First-principles data

Ga₇InTe₄S₄ (space group P3m1), As_Te (site 2 of 4), 1 out of 12; r2SCAN+D3(BJ)-ATM; ΔE_sub 0.9 eV
Ni₄YP₂ (001) (space group P4₂/mnm), 5.3-Å-thick slab; DFT (r2SCAN); mean density of states in a window of roughly ±0.2 eV centred on EF 0.861 states/eV per atom
Sc₃Te₄ (110) (space group C2/m), 3.9-Å-thick slab; SOGGA; calculated band-gap energy 0.0 eV
spinel Ga₂ZnO₄, Co_Zn, 1 out of 4; vdW-DF-C09 (remark: doubtful: it includes the strain energy of another functional's geometry); ΔE_sub 2.4 eV
Ag₂Pt₃ (space group P3̄m1), Fe_Pt (next to 3 Ag and 9 Pt), 1 out of 21; DFT (r2SCAN); cell parameter a 2.772 angstrom; lattice parameter c 11.91 angstrom; average bond length at the dopant site (12 nearest neighbors) 2.801 angstrom; volumetric strain based on volume per atom -0.251 %
CaPtPdGa2 (space group I-4m2), Sn substituting for Ga, 1 in 10; DFT-PBEsol; mean density of states in a window of roughly ±0.4 eV centred on EF 0.446 states/eV per atom
Sn₃K₂Te₅ (010) (space group C2/m), 9.0-Å-thick slab; DFT (r2SCAN); E_surf 0.3 J/m2
Ga₂In₂PSb₃ (112̄0) (space group P3m1), 6.5-Å-thick slab; DFT-PBEsol; VBM depth below vacuum 5.0 eV
Mo₇V (space group P4/mmm); HISS; mean density of states in a window of roughly ±0.4 eV centred on EF 0.374 states/eV per atom
hexagonal GaInO₃ (space group P6₃/mmc), Cu_Ga, 1 out of 6; optB88-vdW (remark: doubtful: it includes the strain energy of another functional's geometry); ΔE_sub 4.0 eV
Cr₃GeC (space group Cmcm); DFT-PBEsol; cell parameter a 2.841 angstrom; b-axis lattice constant 10.12 angstrom; lattice parameter c 7.565 angstrom
ReW₃Se₇Te (space group Pm), P_Se (site 1 of 7), 7.14% P substitution; rVV10; mean density of states in a window of roughly ±0.4 eV centred on EF 0.228 states/eV per atom
Mg3Y3CuSi2 (space group P-62m), (10-10) surface, 6.2 Å film; DFT (r2SCAN); E_surf 1.4 J/m2
GaFrS₂ (space group C2/c); hybrid DFT (HSE06); calculated band-gap energy 4.0 eV
B19 PdTi, Cu_Pd, 1 out of 16; DFT-PBEsol; mean density of states in a window of roughly ±0.4 eV centred on EF 1.164 states/eV per atom
Si₄CSnGe₂ (space group Cm); MACE-MPA-0 (machine-learned potential); volume 20 Å^3/atom
Hg₅SeTe₄ (010) (space group Cm), 9.1-Å-thick slab; vdW-DF3-opt2 (remark: doubtful: the cells may differ in a second way, such as a distortion that only some of them made, so their differences needn't come from the stated change); VBM depth below vacuum 5.2 eV
ZnCuHf₄ (space group P4/mcc), V_Cu⁰, supercell of 24 atoms; BLYP; mean density of states in a window of roughly ±0.4 eV centred on EF 1.085 states/eV per atom
Cd₃MgSTe₃ (space group P3m1); hybrid DFT (HSE06); calculated band-gap energy 1.6 eV
Pd₂LaSbP (100) (space group P4/nmm), 6.7-Å-thick slab; r2SCAN+SOC; E_surf 1.0 J/m2
Ga3NAsSb (space group Cm); DFT (r2SCAN); shortest interatomic distance 1.953 angstrom
GaAu₅Sc₆ (space group C2/m), Nᵢ⁰, supercell of 36 atoms; DFT (r2SCAN); mean density of states in a window of roughly ±0.4 eV centred on EF 0.617 states/eV per atom
RuTiO₃ (010) (space group P2₁/m), 11.0-Å-thick slab; SOGGA (remark: doubtful: the gap is so narrow that the bands may be crossed or inverted); calculated minimum direct energy gap 0.151 eV
BaRhCu2 (space group R3m), (11-20) surface, 4.3 Å film; r2SCAN+SOC (remark: doubtful: it includes the strain energy of another functional's geometry); E_surf 1.0 J/m2